Computed values

## free-standing (110) slab of polar orthorhombic (Pca21) Hf0.5Zr0.5O2 with 12 cation layers, clean slab, c as the polar axis, Hf layers alternating with Zr layers
r2SCAN+rVV10 results
remark: not checked against measurements
surface energy σ (mean of both faces): 1.97 J/m^2
ΔE vs. bulk monoclinic (P21/c): 415.9 meV per cation
polymorph energy of the bulk from which the slab was cut, measured from the monoclinic (P21/c) bulk: 39.3 meV per cation
magnitude of the vacuum potential step across the slab: 0.01 eV

## unsupported (001) nanosheet comprising 6 cationic layers of t-HfO2 (P42/nmc), hkl in the 3.6 × 3.6 × 5.2 Å cell setting, 2 NH3/25 Å² adsorbed on each face
r2SCAN+rVV10 results
remark: not checked against measurements; it may have no barrier to the lower form; only metastable
surface energy σ (mean of both faces, relative to the crystal and free NH3 at 0 K): 0.59 J/m^2
total energy referenced to the bulk monoclinic (P21/c) crystal and isolated NH3 molecules at T = 0 K: 283.3 meV per cation
reaction energy per NH3 taken up by the bare film (negative if exothermic): -0.941 eV
energy relative to the most stable structure found for this film: 108 meV per cation

## M-phase (P21/c) ZrO2 (111) film with 5 layers of metal ions and vacuum on both sides, double-sided HCl adsorption, 1 per side per 49 Å² cell
r2SCAN on r2SCAN+rVV10 geometries results
remark: not checked against measurements
surface energy σ (mean of both faces, relative to the crystal and free HCl at 0 K): 0.74 J/m^2
total energy referenced to the bulk monoclinic (P21/c) crystal and isolated HCl molecules at T = 0 K: 228.3 meV per cation
reaction energy per HCl taken up by the bare film (negative if exothermic): -1.851 eV